LaRu3B2 in P6/mmm
functional: r²SCAN
mass per unit volume: 9.46 g/cm3
energy above the lowest-energy combination of other phases: 50 meV atom⁻¹
cohesion energy: 6.31 eV atom⁻¹
total DOS at the Fermi energy: 0.62 per eV per atom